First-principles data

HSE06+D3 gives AlS (aluminum monosulfide) in P6$_{3}$/mmc a formation energy of -0.97 eV per atom.

DFT-r2SCAN gives Nb$_{2}$Ru$_{3}$Zn in Cmmm a formation energy of -0.35 eV per atom.

r2SCAN+rVV10 predicts that K$_{2}$TlGdI$_{6}$ in C2 has a formation energy of -1.44 eV per atom.

DFT-r2SCAN predicts that the neodymium palladium selenide NdPd3Se4 in Pm-3n has a formation energy of -0.94 eV per atom.

DFT-r2SCAN gives BaAu3Cd2 in Pnma a formation energy of -0.52 eV per atom.

r2SCAN+U predicts that VP$_{2}$O$_{7}$ in C2/c has a formation energy of -2.44 eV per atom.

DFT-HSE06 gives Cs$_{2}$Sr(CO$_{3}$)$_{2}$ in R-3m a formation energy of -2.04 eV per atom.

DFT-HSE06 predicts that Ba$_{3}$Sb$_{2}$P in P-62m has a formation energy of -1.16 eV per atom.

DFT-r2SCAN predicts that Hf$_{2}$Pd$_{3}$P$_{3}$ in Pnma has a formation energy of -0.89 eV per atom.

r2SCAN+rVV10 predicts that Mg$_{2}$P$_{2}$Se$_{6}$ in R-3 has a formation energy of -0.73 eV per atom.

DFT-r2SCAN gives TaNiP$_{2}$ in Pnma a formation energy of -0.75 eV per atom.

DFT-r2SCAN gives CaPd$_{2}$Ga in Pnma a formation energy of -0.78 eV per atom.